We ran DD-PBE0 on HSE06 geometries on a Si_Ga-O_As pair in cubic gallium(III) arsenide (charge +1, spin 1/2, about C1 symmetry, nucleus: As with 4 Ga at 2.44 to 2.46 Å, 2.46 Å from the atom with the most spin) (remark: this charge is never the stable one; the isotropic part lacks core polarization) and found that its ⁷⁵As isotropic hfcc is 69.3 MHz and its axial component T of the As-75 hyperfine tensor (A∥ = a_iso + 2T) is 15.4 MHz.